LDA gives Zn₂SSe (Pmmn, no. 59) (remark: doubtful) a density of states N(E) averaged over approximately E_F ± 0.2 eV of 0.273 states/eV per atom.

r2SCAN predicts that La₆In₂C (Fm3̄m, no. 225) (at 1.5 GPa) has a density of states N(E) averaged over approximately E_F ± 0.2 eV of 0.952 states/eV per atom.

OFR2 gives Lu₃NiGa₂Al₃ (P6̄2m, no. 189) a density of states N(E) averaged over approximately E_F ± 0.2 eV of 0.264 states/eV per atom.

r2SCAN gives Zr₅Ru₄In (P4/mmm, no. 123) (+1.2% uniaxial strain along [100]) (remark: doubtful) a density of states N(E) averaged over approximately E_F ± 0.2 eV of 0.312 states/eV per atom.